Computed values

[HSE06] N_O defect in a-In-Ga-Zn-O with a cation ratio of In:Ga:Zn = 2:2:1, O site, originally CN = 3 with r(O–In) = 2.05, 2.07, 2.14 Å, EC − EF = 0, w.r.t. ½N2 and ½O2 (remark: a learned potential made the glass; not checked against measurements, and a related check on crystals missed; one site in one model): energy required to form the defect in charge state +1 = 5.19 eV, energy required to form the defect in charge state -1 = 3.89 eV
[ωB97X-D3(BJ)] gaseous RhH(CO)4, name: tetracarbonylhydridorhodium: vibrational zero-point energy = 1.092 eV
[r²SCAN on r²SCAN+rVV10 geometries] Si(100)-(2×1):H with H–Si–Si–H dimers, surface Si atom (bonded to H and 2 Si, and to O of the adsorbate; 0.1 Å above the adsorbate-free surface's top heavy atom) beside reacted CO2 (inserted into a surface Si-Si bond), adsorbed at an areal density of 0.85/nm² (remark: other products may be lower): ground-state q_Bader(Si) = 1.43 e, Bader atomic charge q(Si) in the core-hole final state, hole charge counted = 0.46 e
[PBE0-D3(BJ) on r²SCAN+rVV10 geometries] glassy La2Si2O7, reaction Si-O + H2O → Si-OH + H-O of one molecule with one Si-O bond, one reaction site chosen for a low transition state: 1.61 Å bond, attacked Si 4-fold coordinated by O, leaving O linked to 1 Si and 2 La, making angles of 115° and 144° with the bond (remark: a learned potential made the glass; the attacked bond doesn't fully break): calculated Eg (supercell, Γ, product state) = 6.69 eV
[r2SCAN] c-Ge (Fd-3m) at a substitutional Si doping level of 6.8×10²⁰ cm⁻³ (atomic fraction 1.56%), neutral dopants on a regular lattice, r2SCAN cell of the dopant-free crystal, SOC off, L valley used for the CBM (remark: not checked against measurements): v_doped/v_undoped (conduction band velocity, supercell folding corrected, at the filling level for one electron per dopant) = 0.99, spectral weight of the unfolded conduction band at the level corresponding to one electron per dopant = 99 %, site-projected CB weight on Si (at the filling level for 1 electron/dopant) = 1.2 %, host CB weight on the substitution site before doping (at EF for one electron per dopant) = 1.6 %
[PBE0-D3(BJ)//ωB97X-D3(BJ)] the gas-phase oxidative addition IrH(CO)3 + NH3 → IrH2(NH2)(CO)3 (remark: the same calculation in ωB97M-V missed its lab check on activation energies): enthalpy of the singlet transition state relative to the separated reactants at 298 K = 121.7 kJ mol⁻¹
[r²SCAN+rVV10] carbon-doped oxide (SiCOH) with two CH3 for every three Si (amorphous Si27C18O45H54 model), reaction Si-O + NH3 → Si-NH2 + H-O of one molecule with one Si-O bond, at one 1.64 Å bond picked for a low transition state, with the attacked Si bonded to 3 O and 1 C, and the leaving O to 2 Si at an angle of 130° to the bond, before the molecule comes (remark: the glass is a bond-switching model): net Bader charge of the silicon atom under attack = 3.15 e, net Bader charge on the departing O = -1.63 e
[RPBE] MgO in Fm-3m, no. 225, (111)[-1-12] shear loading, all other σij = 0 (remark: not checked against measurements; in r2SCAN an instability sets in before the peak): engineering shear strain γm corresponding to the stress maximum = 24.5 %
[transition-state theory on rev-vdW-DF2//r²SCAN+rVV10] bare (0001) face of ruthenium, tricarbonyl(trimethylenemethane)ruthenium adsorbed on a full inhibitor layer of trimethoxy(propyl)silane (bound by Si(nPr)(OMe)3 → SiC6H15O3* + ½ H2; 1.9 per nm²), less one molecule per cell,, 10 Pa gas pressure, 1.57 nm² cell (remark: not checked against measurements; with estimated vibrations): log10 of the equilibrium fractional coverage of the molecular (non-dissociated) precursor state at 250 °C, ignoring its reactions = -6.0
[r²SCAN + Boltzmann transport with a constant mean free path] La5Ru3Al2 in I213, no. 199, relaxed using the r2SCAN functional (remark: this method missed its lab check; the bands' parts of the mean Hall coefficient nearly cancel, so unequal scattering could change even its sign): ordinary RH at 295 K (low-field limit, negative if electron-like) = 1.58 ×10⁻¹⁰ m³/C
[r2SCAN] InGaZnO4 in P2/m, no. 10, point defect S_O, cations ordered, O site, first shell of 2 Ga + 2 Zn with mean distance 2.03 Å, m_tot = 1 μB at q = +1 and 0 μB at q = 0, metastable (not lowest-energy) state at q = 0 (remark: one charge is never the lowest (negative U); from an extrapolated curve; such values missed their lab check): lattice relaxation energy in charge state +1, starting from the relaxed structure of charge state 0 = 0.47 eV, mean number of phonons emitted (Huang–Rhys factor) on relaxing in charge state +1 from the charge 0 geometry = 12
[RPBE ΔSCF on r²SCAN+rVV10 geometries] bare Cu(111), Hf atom (bonded to 4 O, and to 2 Cu of the surface) of intact adsorbed Hf(OMe)4, coverage 1.14 per nm² (remark: not checked against measurements; less sure for a transition metal in a compound): core-level Hf 4f7/2 binding-energy shift (relative to Hf bonded to 4 O in gaseous Hf(OMe)4, after adding the adsorbate-free surface's work function) = -0.93 eV
[RPBE on r²SCAN geometries] WSi2 in I4/mmm, no. 139, vacancy-assisted silver migration, substituting for W, as a complex with a vacant W site (remark: not checked against measurements; an upper bound; activation energies built on it missed their lab check): migration barrier within the (001) plane = 6.60 eV, upper bound on the 3D migration barrier = 7.53 eV, maximum saddle-point energy of the dopant-moving jumps, with the lowest dopant–vacancy pair as zero = 2.81 eV
[PBEsol on r²SCAN+rVV10 geometries] substitutional Sr on the Hf site with a paired O vacancy at the 180° domain boundary on the (100) plane in polar Pca2₁ HfO2, with the tetragonal pattern reversed and the polar layers in register, charge 0, defect at (0, 0, 0) and (0.25, -0.25, 0.25) of the non-polar parent's cell, 3-fold O site, one defect per 51 Å² of wall (remark: not checked against measurements): absolute value of the defect energy difference between the two domains = 0.010 eV
[LAK on r²SCAN geometries] amorphous In-Ga-O with In:Ga = 3:1, O atom (bonded to 4 In; 3.05 Å from the defect) (the lower in coupling of 2 such) at an O vacancy holding two H (charge +2; as one H on metal and a hydroxyl; the missing O was bonded to 3 In; nearest metals In at 1.8 Å, In at 2.2 Å, In at 2.3 Å, In at 3.7 Å and In at 3.7 Å) (remark: such values missed their lab check; a learned potential made the glass): C_Q (e²qQ/h) of ¹⁷O = -2.50 MHz
[PBEsol + Landauer transport] the fcc Cu(111) / B20 CoSi(001) junction, listed from the bottom up, matched at 14:4 surface cells, strained by up to 0.5%, each crystal's close-packed rows turned from the last one's by 8° (remark: the same calculation in r2SCAN missed its lab check on sharp joins of pure metals; an idealized interface; sensitive to the cell, as the crystal has few channels; its magnetic state is unsure): specific resistance = 22.2 fΩ m², 1 − T̄ for electrons incident from the lower Cu (T̄ = mean transmission probability) = 96.9 %, mean electron reflection probability, upper CoSi side = 55.6 %, Landauer–Büttiker conductance per unit area = 0.03438 ×10¹⁵ S/m²
[transition-state theory on rev-vdW-DF2//r²SCAN+rVV10] a-SiO2 with an OH site density of 4.1 sites/nm², bis(ethylcyclopentadienyl)ruthenium adsorbed on a full inhibitor layer of CF3COOH (bound by CF3COOH + OH* → C2O2F3* + H2O; 3.4 per nm²), less one molecule per cell,, slab cell with a surface area of 1.45 nm² (remark: not checked against measurements; one patch of a glass that a learned potential made; the slab has a lower form; with estimated vibrations): Ea(molecular desorption, 250 °C) in the Arrhenius rate law = 0.61 eV, log10 k_des (k_des in s⁻¹) for desorption of the intact molecule at 150 °C = 11.0, log10 k_des (k_des in s⁻¹) for desorption of the intact molecule at 250 °C = 12.4
[r²SCAN with HSE06 band edges] GaAl7N8 in Cm, interstitial Ru, an ordered alloy, in the growth that favours it most, with chemical potentials relative to the elements of -0.79 eV for Ru (remark: a lower state may be missing; an unsure finite-size correction; not checked against measurements): formation energy at the VBM for charge state +4 = 2.80 eV, formation energy at the VBM for charge state +3 = 2.33 eV, formation energy at the VBM for charge state +2 = 3.15 eV, formation energy (EF = Eg/2) = 8.38 eV
[r²SCAN+rVV10] yttrium-doped ZrO2 in the polar Pca2_1 phase, Y on 6.25% of cation sites with compensating V_O on 1.56% of O sites, (001) layer strained biaxially by -2%, random alloy modelled by a single Zr30Y2O63 SQS, no domain walls, long axis as 1 and polarization direction as 3, fluorite taken as the nonpolar reference (remark: not checked against measurements): piezoelectric stress constant e31 = -0.44 C/m², piezoelectric stress constant e32 = -1.97 C/m², piezoelectric stress constant e15 = 0.02 C/m², piezoelectric stress constant e24 = 0.83 C/m²
[RPBE//rev-vdW-DF2] H-transfer step from adsorbed CH3NH to the W(110) surface, CH3NH* → CH2NH* + H* (remark: not checked against measurements): surface reaction energy ΔE, each adsorbate in its own cell = -0.50 eV
[PBE0-D3(BJ)/SMD//B3LYP-D4] OH⁻-induced Si–C bond scission in SiF3–CH3 (low-k OSG cluster model) in aqueous solution, with 4 extra explicit water molecules and 1 M etchant, via an associative route (remark: this method missed its lab check; the change with temperature is unreliable): lg(k/s⁻¹) per bond from Eyring theory at 80 °C and c(etchant) = 1 mol/L = -7.1
[LAK on r²SCAN geometries] amorphous In-Zn-O with In:Zn = 1:3, In atom (neighbours O at 2.05, 2.07, 2.12, 2.28 and 2.29 Å; nearest metal Zn at 3.07 Å; 4.7 Å from the defect) at an O vacancy (charge +1; the missing O was bonded to 4 Zn; nearest metals Zn at 1.7 Å, Zn at 2.0 Å, Zn at 2.4 Å, Zn at 2.5 Å and Zn at 3.4 Å) (remark: a learned potential made the glass; this form is never the stable one in HSE06): s-orbital spin population in the atom's PAW sphere = 0.004 electrons, p spin population ρp inside the atom's PAW sphere = 0.004 electrons, d-orbital spin population in the atom's PAW sphere = 0.001 electrons
[LAK on r²SCAN geometries] amorphous In-Ga-Zn oxide (In:Ga:Zn = 2:1:2), O atom (bonded to 3 In and 1 Zn; 3.08 Å from the defect) at interstitial H (charge -1; as H on metal; nearest metals In at 1.9 Å, In at 2.0 Å, Zn at 3.1 Å, Zn at 3.3 Å and Zn at 3.5 Å) (remark: such values missed their lab check; a learned potential made the glass; usually not the lowest form at this charge; includes a lasting rearrangement of the glass): C_Q (e²qQ/h) of ¹⁷O = -1.59 MHz
[PBE0-D3(BJ) on r²SCAN+rVV10 geometries] amorphous Ta2O5, reaction Ta-O + H2O → Ta-OH + H-O of one molecule with one Ta-O bond, at one 2.06 Å bond picked for a low transition state, with the attacked Ta bonded to 5 O, and the leaving O to 2 Ta at an angle of 139° to the bond (remark: barely checked against measurements; a learned potential made the glass; other bonds change too; probably about 0.2 eV too low, to judge by coupled cluster on molecules; the search is unsure in glasses with a metal; includes the molecule's move from another atom, where it may react more easily; the attacked bond doesn't fully break): ΔE‡ relative to the molecule's lowest minimum beside the bond = 0.43 eV